Relaxed structures from a DFT study of interstitial Ga near the interface of amorphous Al2O3 on amorphous InGaZn4O7

They can include metastable forms and reference structures, such as a clean host or a free molecule. Learned potentials proposed many of the starting structures, and made any amorphous part.

A periodic cell (Al52Ga12In11O155Zn44, net moment 1 μB), relaxed in r2SCAN:
274
Lattice="11 0 0 0 11 0 0 0 25.5228" pbc="T T T"
Al 3.619 1.355 0.014
Zn 3.53 4.367 0.059
O 5.487 3.879 0.165
O 8.573 7.744 0.169
Zn 0.561 1.341 0.262
Al 10.689 4.564 0.341
Zn 5.091 8.632 0.405
Ga 6.637 0.49 0.523
Zn 2.21 7.024 0.47
Zn 10.512 7.883 0.489
O 7.01 9.72 0.576
In 7.577 5.8 0.699
O 3.21 8.881 0.799
Zn 8.605 2.296 1.449
O 2.982 5.589 1.425
O 6.006 7.188 1.423
O 3.918 1.88 1.669
O 10.408 1.543 1.836
O 6.851 1.363 2.12
O 7.736 3.974 2.063
O 10.854 4.455 2.125
O 0.885 7.589 2.087
In 7.747 8.441 2.138
In 5.676 3.191 2.294
Zn 4.46 6.503 2.392
O 8.684 6.575 2.542
Zn 1.353 5.659 2.608
Zn 2.371 8.914 2.677
Zn 10.729 10.886 2.83
Ga 3.043 0.96 3.047
O 9.545 9.344 2.968
O 1.674 10.698 2.951
Zn 0.324 2.766 3.182
O 4.858 4.871 3.34
In 8.932 4.807 3.65
Zn 10.508 7.681 3.551
O 3.798 7.9 3.621
O 6.954 9.581 3.662
O 2.157 2.435 3.801
O 4.406 10.976 3.789
Zn 6.324 0.611 3.853
O 5.465 2.491 4.403
O 1.942 5.465 4.466
Zn 5.25 8.971 4.451
Ga 8.653 10.011 4.623
O 10.185 3.354 4.71
In 3.412 3.84 4.71
O 10.288 0.161 4.804
Zn 5.731 5.771 4.844
O 0.95 8.394 4.835
O 9.95 6.322 5.032
Zn 2.616 7.287 5.091
O 7.557 5.026 5.279
Zn 1 10.329 5.317
O 7.673 0.44 5.359
O 6.361 7.407 5.57
Zn 4.335 0.602 5.655
In 0.363 4.819 5.774
O 8.928 8.655 5.843
Zn 9.444 1.602 5.901
Ga 8.135 6.869 5.922
O 4.664 4.674 6.11
O 2.486 0.292 6.156
In 6.464 3.259 6.183
O 5.027 9.787 6.215
In 10.779 7.958 6.602
O 1.874 3.596 6.664
O 3.292 7.727 6.837
Zn 6.644 10.804 6.911
O 5.431 1.475 7.05
Zn 1.542 1.676 7.006
O 8.221 2.488 7.141
Zn 5.391 8.159 7.243
Zn 2.936 9.636 7.34
O 0.597 6.185 7.446
O 0.822 9.55 7.397
O 10.735 1.504 7.589
O 8.73 6.864 7.746
Zn 4.693 5.126 7.988
O 6.258 4.04 8.231
Zn 2.37 6.819 8.232
O 6.764 9.6 8.416
Zn 9.719 2.891 8.53
Ga 1.986 3.857 8.524
O 5.602 6.765 8.546
Zn 4.247 1.202 8.555
Zn 0.067 10.848 8.611
Zn 7.009 2.338 8.768
Zn 7.31 5.628 8.846
O 2.601 2.155 8.928
Zn 10.25 5.736 8.931
O 3.874 10.32 8.927
In 8.368 8.5 9.146
O 3.131 5.136 9.152
O 0.41 4.026 9.423
O 8.805 4.482 9.361
O 9.539 10.144 9.684
O 5.696 1.394 9.925
O 2.362 7.736 9.871
Zn 5.707 10.229 10.05
O 8.571 2.049 10.067
O 1.172 10.969 10.239
O 10.419 7.159 10.252
O 7.528 7.09 10.439
Zn 5.533 7.296 10.395
In 2.849 9.625 10.672
Ga 8.569 0.374 10.801
In 2.138 1.706 10.967
Ga 8.431 3.69 11.1
Ga 1.06 7.281 11.051
Zn 3.457 5.14 11.179
O 4.763 8.859 11.246
O 7.187 10.353 11.329
Ga 5.435 2.466 11.369
O 6.608 3.906 11.353
Zn 0.392 4.417 11.377
Zn 10.799 10.005 11.395
O 3.751 3.223 11.639
Zn 8.975 6.945 11.743
O 3.446 0.328 11.839
O 9.595 4.952 11.87
O 4.921 6.147 11.941
O 0.732 2.669 12.139
O 1.691 5.791 12.054
O 1.18 8.821 12.056
O 9.768 0.421 12.189
Zn 6.454 5.309 12.748
O 9.38 8.631 12.687
O 8.434 2.64 12.88
Zn 4.712 7.852 12.951
Zn 7.731 9.581 13.002
O 5.641 1.584 13.097
Ga 10.181 1.991 13.114
Al 4.103 0.561 13.426
O 7.946 6.222 13.618
Zn 0.008 8.597 13.696
Zn 4.22 3.349 13.811
Zn 9.627 5.279 13.837
O 3.008 7.541 13.881
Al 1.969 6.102 13.982
Ga 7.064 2.421 14.072
Zn 1.559 2.689 14.13
O 6.278 8.308 14.117
O 2.679 4.465 14.249
O 0.2 6.68 14.242
O 3.221 1.725 14.317
O 10.547 3.67 14.306
O 6.082 4.049 14.318
O 4.19 10.009 14.345
O 0.224 1.229 14.386
O 7.182 10.605 14.604
Al 2.846 8.926 14.934
O 1.241 9.637 14.857
Al 7.513 7.305 14.958
Al 5.747 9.755 15.235
Al 0.374 0.018 15.558
O 7.763 1.885 15.728
Al 8.117 0.184 15.936
O 8.905 7.897 15.885
O 9.713 10.461 15.942
Al 10.649 3.736 16.033
Al 5.811 4.718 16.042
O 1.842 6.073 15.97
Al 2.931 4.441 16.138
O 4.312 5.702 16.076
Al 0.107 6.642 16.074
O 4.493 3.297 16.241
O 9.764 5.377 16.181
O 1.424 3.296 16.274
O 6.827 6.323 16.26
O 5.27 0.175 16.556
O 3.158 8.415 16.611
O 6.22 8.882 16.702
Al 9.687 9.005 16.949
O 7.271 4.101 16.983
O 0.284 8.231 17
O 0.894 0.565 17.075
Al 4.768 1.792 17.095
O 9.805 2.822 17.215
Al 8.349 5.435 17.369
Al 3.468 6.603 17.354
Al 7.901 2.505 17.483
Al 1.568 2.047 17.56
O 7.716 10.981 17.686
Al 6.37 7.485 17.81
Al 1.843 8.714 17.784
O 3.236 1.569 17.988
O 2.816 4.787 18.039
Al 6.039 10.256 17.96
O 6.135 2.263 18.19
Ga 0.817 5.514 18.243
O 4.936 6.617 18.459
O 7.719 6.614 18.572
O 2.279 7.203 18.612
O 9.494 9.454 18.664
O 2.187 10.039 18.845
O 1.027 3.001 18.968
O 9.135 4.601 18.974
O 8.7 1.902 19.082
Al 10.098 3.064 19.071
O 6.024 8.838 19.094
Al 8.908 0.139 19.22
O 5.062 0.111 19.349
Al 3.309 0.338 19.26
Al 5.829 3.053 19.706
Al 2.639 4.137 19.748
O 6.464 4.675 20.013
O 4.042 3.054 20.143
O 1.119 5.387 20.124
Al 8.199 5.631 20.094
Al 5.217 5.923 20.067
Al 9.996 8.516 20.054
O 10.655 0.301 20.248
O 0.726 8.451 20.191
O 9.387 6.973 20.43
Al 2.058 7.11 20.401
Al 1.142 10.197 20.443
O 3.592 5.557 20.627
Al 5.088 8.626 20.574
O 7.764 10.784 20.553
O 2.44 0.424 20.799
Al 6.118 0.301 20.866
O 10.422 3.071 20.922
O 3.353 8.328 20.977
O 6.021 2.04 21.145
O 5.881 7.131 21.182
Al 0.472 4.377 21.427
O 9.51 9.178 21.627
Al 10.713 1.469 21.657
O 5.331 9.945 21.678
Al 4.424 2.572 21.872
O 2.139 3.824 21.875
O 8.38 5.542 21.978
O 1.869 6.676 22.149
Al 9.05 7.292 22.168
Al 8.414 10.477 22.235
O 0.926 10.115 22.38
O 9.23 1.128 22.529
Al 3.297 5.326 22.505
Al 2.351 0.334 22.6
O 4.008 1.11 22.741
O 4.727 4.066 22.798
Al 3.027 8.061 22.796
O 1.079 1.68 22.858
O 6.849 0.3 23.005
O 10.76 4.824 22.97
O 7.656 7.926 23.002
O 4.245 6.793 23.149
Al 6.01 7.193 23.093
O 10.466 7.492 23.246
Al 8.907 4.601 23.349
O 7.533 3.368 23.393
Al 10.627 9.304 23.405
Al 5.093 10.527 23.403
O 3.269 9.825 23.471
Al 7.899 1.652 23.567
Al 1.642 3.261 23.738
Al 0.842 6.362 23.678
O 8.978 9.937 23.895
Al 6.032 4.207 24.027
O 2.263 5.044 24.02
O 5.761 8.834 24.1
O 6.583 5.853 24.193
O 1.983 7.838 24.257
Al 7.716 8.875 24.566
O 3.057 2.733 24.672
Al 2.126 9.566 25.02
O 5.045 0.396 25.079
O 0.424 3.154 25.094
O 9.075 4.719 25.124
O 0.31 9.498 25.102
O 8.008 1.47 25.288
O 2.161 0.347 25.377
O 0.352 6.133 25.422

A periodic cell (Al52Ga12In11O155Zn44, charge +1), relaxed in r2SCAN:
274
Lattice="11 0 0 0 11 0 0 0 25.5228" pbc="T T T"
O 2.188 0.336 0
Al 3.637 1.357 0.071
Zn 3.581 4.407 0.069
Zn 0.574 1.358 0.232
O 5.545 3.931 0.182
O 8.561 7.738 0.171
Al 10.685 4.591 0.344
Zn 2.224 6.99 0.412
Zn 5.094 8.636 0.393
Ga 6.659 0.498 0.518
Zn 10.511 7.903 0.459
O 7.003 9.722 0.584
In 7.563 5.798 0.678
O 3.213 8.852 0.801
Zn 8.628 2.308 1.438
O 2.992 5.608 1.448
O 6.017 7.187 1.428
O 3.967 1.886 1.721
O 10.433 1.564 1.845
O 6.884 1.367 2.125
O 7.768 3.985 2.082
O 10.852 4.482 2.136
O 0.879 7.603 2.081
In 7.751 8.446 2.131
In 5.71 3.196 2.3
Zn 4.469 6.517 2.396
Zn 1.354 5.696 2.598
O 8.715 6.604 2.571
Zn 2.367 8.902 2.657
Zn 10.734 10.902 2.82
O 9.547 9.368 2.961
O 1.684 10.689 3.04
Ga 3.06 0.958 3.07
Zn 0.343 2.793 3.175
O 4.88 4.879 3.343
Zn 10.49 7.683 3.529
O 3.803 7.904 3.633
In 8.952 4.828 3.657
O 6.959 9.57 3.67
Zn 6.34 0.605 3.844
O 2.171 2.445 3.81
O 4.426 10.975 3.806
O 5.487 2.496 4.409
O 1.946 5.47 4.46
Zn 5.256 8.969 4.456
Ga 8.665 10.01 4.617
O 10.214 3.38 4.717
In 3.425 3.859 4.686
O 10.296 0.166 4.806
O 0.948 8.377 4.823
Zn 5.746 5.766 4.855
O 9.963 6.315 5.061
Zn 2.622 7.293 5.093
Zn 1.041 10.33 5.25
O 7.572 5.025 5.29
O 7.679 0.431 5.362
O 6.369 7.398 5.591
Zn 4.361 0.6 5.665
In 0.376 4.844 5.78
O 8.939 8.643 5.827
Zn 9.455 1.59 5.909
Ga 8.141 6.867 5.953
O 2.501 0.306 6.139
O 4.66 4.666 6.108
In 6.474 3.251 6.187
O 5.018 9.768 6.226
In 10.785 7.963 6.588
O 1.859 3.623 6.663
O 3.287 7.704 6.85
Zn 6.659 10.777 6.907
Zn 1.57 1.69 6.996
O 5.456 1.457 7.055
O 8.236 2.488 7.141
Zn 5.415 8.149 7.263
Zn 2.96 9.633 7.3
O 0.85 9.543 7.362
O 0.566 6.193 7.476
O 10.756 1.524 7.571
O 8.731 6.878 7.777
Zn 4.685 5.115 7.992
O 6.25 4.023 8.221
Zn 2.352 6.834 8.257
O 6.791 9.558 8.395
Zn 9.735 2.895 8.533
Ga 1.99 3.872 8.525
Zn 0.089 10.849 8.54
Zn 4.27 1.195 8.562
O 5.604 6.744 8.557
Zn 7.018 2.338 8.781
O 2.618 2.162 8.877
Zn 7.3 5.608 8.869
O 3.893 10.3 8.9
Zn 10.216 5.757 8.989
O 3.121 5.163 9.151
In 8.371 8.485 9.236
O 0.406 4.038 9.409
O 8.793 4.461 9.368
O 9.598 10.138 9.643
O 5.724 1.353 9.936
O 2.205 7.766 9.884
Zn 5.7 10.186 10.015
O 8.607 2.015 10.056
O 1.24 10.991 10.158
Zn 5.519 7.244 10.417
O 10.275 7.173 10.369
O 7.501 7.057 10.481
In 2.867 9.595 10.632
Ga 8.586 0.334 10.742
In 2.194 1.716 10.945
Ga 8.433 3.644 11.118
Ga 0.959 7.269 11.109
Zn 3.42 5.123 11.223
O 4.75 8.822 11.226
O 7.269 10.193 11.204
O 6.604 3.869 11.306
Zn 10.936 10.174 11.331
Ga 5.419 2.447 11.375
Zn 0.409 4.341 11.386
O 3.722 3.193 11.54
O 3.45 0.277 11.796
O 9.624 4.869 11.87
Zn 8.861 6.872 11.862
O 1.647 5.772 12.045
O 4.901 6.121 11.957
O 0.671 2.55 12.083
O 0.986 8.811 12.102
O 9.676 0.261 12.238
Zn 6.406 5.221 12.743
O 8.402 2.525 12.844
Zn 4.734 7.835 12.984
Zn 7.682 9.743 13.003
O 5.617 1.55 13.081
Ga 10.141 1.901 13.117
Al 4.082 0.524 13.395
O 8.992 8.354 13.407
O 7.957 6.042 13.572
Zn 9.73 5.232 13.834
O 2.987 7.538 13.847
Zn 10.901 8.582 13.755
Zn 4.235 3.282 13.991
Al 1.97 6.094 14.035
Ga 7.071 2.334 14.099
Zn 1.509 2.654 14.115
O 6.306 8.39 14.066
O 3.149 1.681 14.23
O 2.654 4.442 14.231
O 10.535 3.563 14.287
O 6.119 3.987 14.293
O 0.217 6.662 14.289
O 4.196 10.004 14.334
O 0.163 1.155 14.398
O 7.156 10.737 14.619
Al 7.742 7.448 14.669
O 1.24 9.639 14.791
Al 2.839 8.922 14.913
Al 5.757 9.781 15.242
Al 0.339 10.943 15.571
O 7.84 1.935 15.772
O 9.657 10.335 15.928
Al 8.118 0.209 16.002
Al 10.673 3.642 16.023
Al 5.864 4.798 15.961
O 4.328 5.701 15.989
O 6.837 6.445 15.998
O 4.513 3.259 16.12
Al 2.933 4.426 16.141
O 1.841 6.037 16.05
O 9.003 7.601 16.122
O 9.931 5.282 16.182
Al 0.163 6.656 16.177
O 1.438 3.257 16.255
O 5.293 0.198 16.56
O 3.218 8.428 16.564
O 6.343 8.952 16.699
O 7.393 4.28 16.92
Al 8.312 5.841 16.896
O 0.399 8.334 16.952
Al 9.739 8.938 17.014
O 0.843 0.551 17.073
Al 4.806 1.823 17.08
O 9.858 2.85 17.308
Al 3.46 6.513 17.359
Al 1.586 2.01 17.532
Al 7.963 2.671 17.495
O 7.722 0.026 17.739
Al 6.375 7.537 17.79
Al 1.956 8.713 17.782
O 3.262 1.564 17.941
O 3.039 4.741 17.946
Al 6.061 10.296 17.972
O 6.161 2.401 18.138
O 5.002 6.589 18.393
O 7.761 6.576 18.457
O 2.409 7.25 18.631
O 9.478 9.467 18.676
Ga 10.76 5.939 18.785
O 2.239 10.067 18.839
O 1.109 2.963 18.956
O 8.692 1.956 19.129
O 5.982 8.858 19.08
Al 8.893 0.179 19.233
Al 10.203 2.962 19.176
O 5.098 0.182 19.343
Al 3.339 0.386 19.259
O 9.441 4.597 19.334
Al 2.562 4.163 19.515
Al 5.781 3.092 19.689
O 6.474 4.702 19.995
Al 5.189 5.934 20.026
O 3.986 3.104 20.111
O 1.081 5.333 20.109
Al 8.162 5.614 20.053
Al 10.021 8.587 20.074
O 10.66 0.262 20.231
O 0.749 8.45 20.203
O 9.38 7.016 20.375
Al 2.128 7.064 20.372
Al 1.184 10.196 20.4
O 3.552 5.589 20.596
Al 5.075 8.654 20.581
O 7.758 10.806 20.573
O 2.447 0.453 20.8
Al 6.119 0.357 20.883
O 10.586 2.911 21
O 3.348 8.361 21.006
O 5.969 2.092 21.136
O 5.863 7.142 21.156
Al 0.536 4.295 21.463
O 9.496 9.182 21.648
O 5.323 9.986 21.675
Al 10.799 1.325 21.751
Al 4.34 2.626 21.846
O 2.183 3.796 22.014
O 8.377 5.588 21.964
O 1.871 6.664 22.144
Al 9.04 7.312 22.151
Al 8.39 10.477 22.252
O 0.874 10.196 22.359
Al 3.29 5.334 22.51
Al 2.378 0.344 22.599
O 9.257 1.091 22.562
O 4.012 1.145 22.751
O 4.731 4.093 22.801
Al 3.018 8.07 22.793
O 6.843 0.339 23.007
O 1.129 1.644 22.992
O 10.761 4.839 22.955
O 7.64 7.95 22.982
Al 6.002 7.203 23.068
O 4.242 6.812 23.152
O 10.456 7.508 23.24
Al 8.921 4.631 23.326
O 7.558 3.387 23.379
Al 10.612 9.325 23.401
Al 5.089 10.571 23.402
O 3.245 9.861 23.486
Al 7.923 1.671 23.563
Al 0.829 6.368 23.655
Al 1.691 3.27 23.796
O 8.959 9.933 23.915
Al 6.049 4.221 24.005
O 2.288 5.087 24.081
O 5.755 8.857 24.096
O 6.586 5.873 24.179
O 1.961 7.87 24.242
Al 7.698 8.87 24.563
O 3.088 2.749 24.754
Al 2.126 9.582 25.04
O 5.055 0.411 25.098
O 0.439 3.182 25.124
O 9.074 4.735 25.118
O 0.306 9.534 25.098
O 8.022 1.49 25.288
O 0.343 6.158 25.416

A periodic cell (Al52Ga12In11O155Zn44, charge +2, net moment 1 μB), relaxed in r2SCAN:
274
Lattice="11 0 0 0 11 0 0 0 25.5228" pbc="T T T"
Al 3.647 1.353 0.074
Zn 3.592 4.404 0.085
Zn 0.584 1.361 0.248
O 5.558 3.937 0.179
O 8.57 7.734 0.167
Al 10.686 4.59 0.341
Zn 2.22 6.994 0.419
Zn 5.1 8.636 0.395
Ga 6.664 0.494 0.512
Zn 10.512 7.894 0.486
O 7.008 9.718 0.576
In 7.567 5.789 0.685
O 3.219 8.854 0.801
Zn 8.631 2.301 1.434
O 2.994 5.609 1.446
O 6.021 7.183 1.416
O 3.974 1.886 1.72
O 10.434 1.561 1.845
O 6.888 1.361 2.118
O 7.773 3.975 2.081
O 10.853 4.481 2.133
O 0.884 7.599 2.079
In 7.755 8.44 2.129
In 5.718 3.191 2.303
Zn 4.475 6.516 2.393
Zn 1.357 5.687 2.599
O 8.711 6.593 2.559
Zn 2.373 8.903 2.663
Zn 10.735 10.898 2.819
O 9.553 9.358 2.958
O 1.688 10.69 3.032
Ga 3.064 0.958 3.07
Zn 0.345 2.792 3.176
O 4.888 4.876 3.336
Zn 10.502 7.684 3.534
O 3.809 7.901 3.628
In 8.956 4.824 3.654
O 6.965 9.566 3.666
Zn 6.346 0.596 3.835
O 2.174 2.446 3.806
O 4.431 10.97 3.799
O 5.482 2.49 4.41
O 1.951 5.469 4.458
Zn 5.258 8.972 4.45
Ga 8.669 10.006 4.616
O 10.218 3.38 4.717
In 3.43 3.86 4.678
O 10.3 0.163 4.802
Zn 5.751 5.771 4.847
O 0.962 8.383 4.817
O 9.969 6.32 5.052
Zn 2.632 7.289 5.091
Zn 1.051 10.338 5.241
O 7.576 5.027 5.286
O 7.682 0.429 5.354
O 6.375 7.401 5.584
Zn 4.37 0.613 5.654
In 0.38 4.847 5.777
O 8.947 8.645 5.833
Zn 9.453 1.59 5.897
Ga 8.147 6.868 5.946
O 2.508 0.318 6.132
O 4.663 4.671 6.1
In 6.474 3.256 6.18
O 5.013 9.771 6.221
In 10.799 7.971 6.58
O 1.862 3.626 6.665
O 3.292 7.702 6.848
Zn 6.658 10.779 6.897
Zn 1.565 1.696 6.981
O 5.46 1.46 7.059
O 8.231 2.484 7.132
Zn 5.415 8.145 7.25
Zn 2.976 9.639 7.28
O 0.864 9.547 7.362
O 0.566 6.199 7.474
O 10.756 1.528 7.564
O 8.725 6.869 7.774
Zn 4.682 5.119 7.981
O 6.243 4.02 8.22
Zn 2.351 6.845 8.256
O 6.789 9.561 8.385
Zn 9.723 2.894 8.513
Ga 1.988 3.873 8.522
Zn 0.093 10.855 8.529
Zn 4.257 1.205 8.554
O 5.602 6.745 8.552
Zn 7.003 2.323 8.761
Zn 7.295 5.607 8.849
O 2.615 2.171 8.9
O 3.894 10.308 8.891
Zn 10.211 5.76 8.975
O 3.119 5.167 9.149
In 8.366 8.482 9.212
O 8.79 4.459 9.349
O 0.404 4.038 9.408
O 9.599 10.133 9.635
O 5.715 1.351 9.932
O 2.211 7.775 9.889
O 8.6 2.01 10.048
Zn 5.697 10.191 9.996
O 1.233 0.007 10.16
O 10.279 7.171 10.365
Zn 5.516 7.258 10.405
O 7.497 7.064 10.473
In 2.869 9.614 10.615
Ga 8.583 0.328 10.73
In 2.178 1.73 10.964
Ga 8.425 3.641 11.086
Ga 0.961 7.276 11.102
Zn 3.432 5.122 11.192
O 4.746 8.833 11.223
O 7.26 10.198 11.194
O 6.601 3.858 11.309
Zn 10.924 10.157 11.299
Ga 5.415 2.436 11.371
Zn 0.409 4.348 11.364
O 3.724 3.197 11.574
O 3.434 0.284 11.808
O 9.616 4.871 11.835
Zn 8.856 6.889 11.842
O 4.896 6.127 11.947
O 1.652 5.772 12.038
O 0.662 2.579 12.133
O 0.968 8.81 12.11
O 9.677 0.258 12.229
Zn 6.394 5.221 12.726
O 8.423 2.556 12.857
Zn 4.709 7.839 12.968
Zn 7.642 9.732 12.986
O 5.614 1.55 13.088
Ga 10.132 1.881 13.11
Al 4.069 0.525 13.405
O 8.962 8.346 13.393
O 7.947 6.027 13.583
Zn 10.861 8.589 13.724
Zn 9.68 5.182 13.761
O 2.966 7.538 13.841
Zn 4.228 3.278 13.947
Al 1.972 6.075 13.978
Ga 7.072 2.347 14.091
Zn 1.495 2.667 14.144
O 6.279 8.376 14.065
O 3.137 1.678 14.246
O 2.652 4.435 14.227
O 0.193 6.633 14.249
O 6.117 3.993 14.282
O 4.171 9.999 14.346
O 0.142 1.182 14.418
O 10.505 3.645 14.411
O 7.145 10.717 14.611
Al 7.718 7.442 14.66
O 1.188 9.591 14.844
Al 2.818 8.913 14.918
Al 5.742 9.774 15.24
Al 0.318 10.95 15.572
O 7.831 1.925 15.762
Al 5.87 4.793 15.949
O 9.645 10.317 15.923
Al 8.104 0.201 15.988
O 4.336 5.7 15.987
O 1.851 6.04 16.034
O 6.829 6.451 16.024
O 4.524 3.26 16.108
Al 10.72 3.71 16.127
Al 2.956 4.417 16.128
Al 0.212 6.695 16.063
O 8.998 7.574 16.087
O 1.466 3.247 16.271
O 5.29 0.19 16.557
O 10.107 5.37 16.576
O 3.183 8.412 16.574
O 6.347 8.951 16.696
O 7.446 4.284 16.885
Al 8.321 5.861 16.914
O 0.344 8.227 17.043
Al 9.705 8.918 17
O 0.842 0.529 17.078
Al 4.807 1.82 17.062
O 9.865 2.828 17.324
Al 3.448 6.507 17.347
Al 1.596 1.987 17.531
Al 7.97 2.659 17.479
O 7.718 0.035 17.729
Al 6.363 7.536 17.784
Al 1.936 8.693 17.805
O 3.271 1.555 17.938
O 3.038 4.737 17.937
Al 6.061 10.297 17.972
O 6.164 2.415 18.113
O 4.987 6.596 18.394
O 7.769 6.585 18.478
O 2.37 7.211 18.631
O 9.444 9.451 18.657
O 2.25 10.058 18.838
O 1.112 2.953 18.951
Ga 10.662 5.949 19.036
O 8.674 1.957 19.135
O 5.987 8.856 19.074
Al 8.874 0.178 19.224
Al 10.203 2.926 19.183
O 5.108 0.186 19.346
Al 3.351 0.379 19.26
O 9.417 4.582 19.352
Al 2.565 4.141 19.497
Al 5.774 3.074 19.675
O 6.455 4.694 19.98
Al 5.17 5.929 20.02
O 3.985 3.096 20.102
O 1.062 5.309 20.125
Al 8.103 5.593 20.068
Al 10.031 8.628 20.064
O 10.645 0.233 20.207
O 0.757 8.459 20.196
O 9.483 6.985 20.329
Al 2.16 7.063 20.383
Al 1.189 10.204 20.387
O 3.534 5.582 20.585
Al 5.092 8.649 20.58
O 7.752 10.802 20.567
O 2.443 0.453 20.796
Al 6.12 0.359 20.897
O 10.598 2.87 20.996
O 3.364 8.352 21.001
O 5.971 2.096 21.13
O 5.876 7.126 21.142
Al 0.544 4.242 21.491
O 9.449 9.149 21.62
O 5.325 9.978 21.674
Al 10.811 1.278 21.764
Al 4.342 2.627 21.843
O 8.38 5.616 21.932
O 2.197 3.785 22.014
O 1.878 6.665 22.14
Al 9.059 7.331 22.145
Al 8.38 10.468 22.247
O 0.827 10.24 22.349
Al 3.293 5.327 22.516
Al 2.381 0.351 22.603
O 9.258 1.074 22.553
O 4.018 1.141 22.739
O 4.736 4.095 22.792
Al 3.032 8.064 22.799
O 10.744 4.845 22.94
O 6.842 0.34 22.992
O 1.139 1.652 22.997
O 7.646 7.942 22.981
O 4.252 6.802 23.144
Al 6.011 7.194 23.068
O 10.473 7.521 23.225
Al 8.902 4.653 23.322
O 7.563 3.391 23.353
Al 10.62 9.331 23.434
Al 5.091 10.565 23.401
O 3.231 9.861 23.47
Al 7.928 1.674 23.55
Al 0.834 6.369 23.655
Al 1.71 3.262 23.814
O 8.962 9.925 23.904
Al 6.052 4.214 24.002
O 2.287 5.082 24.076
O 5.753 8.849 24.088
O 6.614 5.859 24.157
O 1.969 7.869 24.24
Al 7.703 8.861 24.565
O 3.115 2.75 24.752
Al 2.133 9.582 25.047
O 5.058 0.402 25.091
O 0.453 3.184 25.13
O 9.076 4.734 25.111
O 0.314 9.53 25.112
O 8.018 1.493 25.275
O 0.341 6.158 25.408
O 2.193 0.34 25.511
